Simulation summary

Crystal, Symmetry, Method, Remark, Result
NaGe₃P₃, "Pmc2₁, orthorhombic", r2SCAN+rVV10, -, formation energy -0.21 eV/atom
ScAuGe, "P6₃mc, hexagonal", HSE, -, calculated band gap 0.00 eV
Zr₅Si₃O, "P6₃/mcm, hexagonal", r²SCAN, -, resistivity at 300 K of a square wire 8 nm wide in r2SCAN 39.3 μΩ cm
Li₂LaAsI₂, "I4/mmm, tetragonal", r2SCAN+rVV10, -, formation energy -1.44 eV/atom
double perovskite Sr₂MgWO₆, "I4/m, tetragonal", r²SCAN, -, static dielectric constant 21.0
Cs3RbO2, R-3m, "r2SCAN+rVV10 with independent particles and r2SCAN+rVV10's gap, where absorption reaches 1 per μm", "by direct transitions alone, 0.64 eV above the indirect gap", photon energy at which absorption reaches 1 per μm 1.93 eV
Li₂P₂S₆, "C2/m, monoclinic", r²SCAN, -, calculated band gap 2.12 eV
NaAuTe, Pnma, HSE, -, calculated band gap 1.67 eV